Calculated properties

r2SCAN ΔSCF on r2SCAN+rVV10 geometries gives a surface Ru atom (bonded to O and 9 Ru, and to C of the adsorbate; 1.1 Å below the adsorbate-free surface's top heavy atom) beside reacted CF2 (split into CF (on Ru) and F (on Ru)) on Ru(0001), with a quarter layer of O in hcp hollows (2×2) (coverage 0.99 per nm²) (remark: its lab check passed, but had no case like this; other products may be lower) an E_B(Ru 3d5/2) (E_F = 0, calibrated to one experimental line) of 280.12 eV, a ΔBE(Ru 3d5/2) vs. the substrate peak of 0.12 eV, an initial-state term of ΔE_B(Ru 3d5/2) relative to the substrate line of 0.14 eV and a core-hole screening contribution to the Ru 3d5/2 BE shift relative to the substrate signal of -0.02 eV.